DFT results

Formula & Space group & Case & Functional & Average Fermi velocity [×10⁵ m/s] \\
\hline
BaMo3Se3 & P63/m, hexagonal & r2SCAN-optimized geometry & HSE06 & 6.89 \\